Simulation summary

With r2SCAN+rVV10, we obtain for MgZn7SSe7 in P3m1 a formation energy of -0.91 eV/atom.
Calculations on rhombohedral Al6BAs7 in R3m, rhombohedral with r2SCAN meta-GGA yield a formation energy of -0.45 eV/atom.
With OFR2, we obtain for orthorhombic TiWPtAl3 in Amm2, orthorhombic a formation energy of -0.49 eV/atom.
With DFT (PBEsol), we obtain for orthorhombic Cu3SbTe2S2 in Cmm2, orthorhombic a formation energy of -0.10 eV/atom.
With PET-MAD-S 1.6 (machine-learned potential), we obtain for SrTeF6 in C2/m a formation energy of -2.90 eV/atom.
With HSE06 hybrid DFT, we obtain for tetragonal BaFe2C2 in I4/mmm, tetragonal a formation energy of 0.52 eV/atom.
Calculations on NaGa4 in I4/mmm with MACE-MPA-0 (machine-learned potential) yield a formation energy of -0.16 eV/atom.
Calculations on orthorhombic BaAg2SnS4 in I222, orthorhombic with r2SCAN+D3(BJ) yield a formation energy of -0.99 eV/atom.
Calculations on orthorhombic Mg2MnHf3Ir6 in Immm, orthorhombic with vdW-DF (remark: doubtful: it includes the strain energy of another functional's geometry) yield a formation energy of -0.84 eV/atom.
With AM05, we obtain for rhombohedral Mg3Zn4S7 in R3m, rhombohedral (remark: doubtful: it includes the strain energy of another functional's geometry) a formation energy of -0.98 eV/atom.
With PET-MAD-S 1.6 (machine-learned potential), we obtain for trigonal CsNaZrF6 in P312, trigonal a formation energy of -3.67 eV/atom.
With r2SCAN meta-GGA, we obtain for trigonal ZnCd2SSe2 in P3m1, trigonal a formation energy of -0.63 eV/atom.
With PET-OMat-S (machine-learned potential), we obtain for Pb3SeTe2 in C2/c a formation energy of -0.46 eV/atom.
With rev-vdW-DF2, we obtain for Li5VO5 in C2/m (remark: doubtful: it includes the strain energy of another functional's geometry) a formation energy of -2.30 eV/atom.
With DFT-LDA, we obtain for anti-CdI2-type Ti2O a formation energy of -2.11 eV/atom.
Calculations on SnCSi3 in Cm with TM (remark: doubtful: it includes the strain energy of another functional's geometry) yield a formation energy of 0.26 eV/atom.
With DFT (PBEsol), we obtain for ZnPb2Br5Cl in Cm a formation energy of -1.02 eV/atom.
With DFT-LDA, we obtain for MoGaO4 in I41md (remark: doubtful: it includes the strain energy of another functional's geometry) a formation energy of -2.21 eV/atom.
With AM05, we obtain for orthorhombic YRh2B2 in Fddd, orthorhombic (remark: doubtful: it includes the strain energy of another functional's geometry) a formation energy of -0.67 eV/atom.
Calculations on rhombohedral Sc2GeSe4 in R-3m, rhombohedral with PET-OMat-S+D3(BJ) (machine-learned potential) yield a formation energy of -0.64 eV/atom.
With r2SCAN meta-GGA, we obtain for Ta4AlGa in I422 a formation energy of -0.26 eV/atom.
With RPA@r2SCAN, we obtain for monoclinic SrN3Cl in P21/m, monoclinic a formation energy of -0.89 eV/atom.
Calculations on orthorhombic Zr3Al in Pmmn, orthorhombic with PET-MAD-S 1.6 (machine-learned potential) yield a formation energy of -0.26 eV/atom.
Calculations on monoclinic CdAsO2Cl in P21/m, monoclinic with PBEsol+D3(BJ) (remark: doubtful: it includes the strain energy of another functional's geometry) yield a formation energy of -1.23 eV/atom.